HfScCoNi (space group Amm2, no. 38)
functional: r²SCAN
remark: without LO-TO splitting
top optical phonon: 246 cm⁻¹

Cs2Li4AsSb (space group Pmm2, no. 25)
functional: HSEsol+SOC
remark: without LO-TO splitting
top optical phonon: 442 cm⁻¹

SnSi4C5 (space group I-4, no. 82)
functional: PET-OMAD-S+D3(BJ) (machine-learned potential)
remark: without LO-TO splitting
top optical phonon: 826 cm⁻¹

Zr2Co2FeNi (space group C2/m)
functional: EAM (force field)
remark: without LO-TO splitting
top optical phonon: 384 cm⁻¹

ZnY2F8 (space group C2/m, no. 12)
functional: SevenNet-0 (machine-learned potential)
remark: without LO-TO splitting
top optical phonon: 545 cm⁻¹

Cu2InAlTe2Se2 (space group P1, no. 1)
functional: HSE
remark: without LO-TO splitting
top optical phonon: 340 cm⁻¹

Ta2HfC2Si (space group I4mm, no. 107)
functional: HSE
remark: without LO-TO splitting
top optical phonon: 645 cm⁻¹

Rb2InLaI6 (space group R3), at 1 GPa
functional: MACE-MPA-0+D3(BJ) (machine-learned potential)
remark: doubtful: it relaxed to a cell whose proportions differ from the given one's by over 8%; without LO-TO splitting
top optical phonon: 137 cm⁻¹

CGe2Si5 (space group I-42m, no. 121)
functional: GFN1-xTB (tight binding)
remark: without LO-TO splitting
top optical phonon: 515 cm⁻¹

Sc3In3GaN7 (space group R3m)
functional: GGA-PBEsol
remark: without LO-TO splitting
top optical phonon: 629 cm⁻¹

MoAs2 (molybdenum diarsenide) (space group C2/m, no. 12), started as C2/m
functional: r²SCAN
remark: without LO-TO splitting
top optical phonon: 303 cm⁻¹

AlAsS3Se (space group P1, no. 1)
functional: GGA-PBEsol
remark: without LO-TO splitting
top optical phonon: 442 cm⁻¹

HfTiMoPd (space group P4mm, no. 99)
functional: r²SCAN
remark: without LO-TO splitting
top optical phonon: 276 cm⁻¹

W3Ir (space group Pm-3n)
functional: BEEF-vdW
remark: without LO-TO splitting
top optical phonon: 247 cm⁻¹

Cu2InGaSe4 (space group I-4, no. 82), +2% uniaxial strain along [110]
functional: SevenNet-0 (machine-learned potential)
remark: without LO-TO splitting
top optical phonon: 207 cm⁻¹

L1₁-ordered PtCu, +3% biaxial strain in the (11-20) plane
functional: HSE
remark: without LO-TO splitting
top optical phonon: 189 cm⁻¹